Computed values

We ran DFT-r2SCAN on TaNiIrAl [F-43m] and found that its N(EF) with SOC is 0.62 per eV per atom and its cohesive energy per atom with spin-orbit coupling (SOC) is 6.14 eV atom⁻¹.
When Zr3Rh2PtAl3 [P-62m] is calculated with DFT-r2SCAN, the N(EF) with SOC is 0.48 per eV per atom and the cohesive energy per atom with spin-orbit coupling (SOC) is 5.78 eV atom⁻¹.
We ran DFT-r2SCAN on Y2MnInC [P4/mmm] and found that its real part of the dielectric function at 633 nm is 5.0 and its imaginary part of the dielectric constant at a wavelength of 633 nm is 17.
When Cs3Mg2CdF9 [P-3m1, trigonal] is calculated with DFT-r2SCAN, the heat of formation is -3.23 eV atom⁻¹.
We ran r²SCAN+rVV10 on La4GaTeSe2 [P2/m, monoclinic] and found that its C46 is 23.7 GPa.
When C4H6CdClN3O3S [P-1, triclinic] is calculated with r²SCAN+rVV10, the Pugh's ductility index (B/G) is 2.06, the P-wave velocity VP is 4.23 km/s, the transverse sound velocity is 2.30 km/s, the vm is 2.56 km/s, the ΘD is 348 K and the κ_min is 1.0 W/m-K.
We ran DFT-r2SCAN on WCo2Ir [Cmcm, orthorhombic] and found that its heat of formation is -0.10 eV atom⁻¹.
We ran r²SCAN + SOC on silver hexafluoroantimonate [P42/mcm, tetragonal] and found that its energy separation of the spin-split valence bands is 0.00 meV, its spin-splitting parameter α of the valence band is 0.00 eV Å, its conduction-band spin splitting is 0.00 meV and its conduction-band spin-splitting coefficient α is 0.00 eV Å.